Calculated properties

compound	symmetry	method	enthalpy of formation [eV per atom]
GeIn2Te4	R3m	r²SCAN+rVV10+SOC	-0.28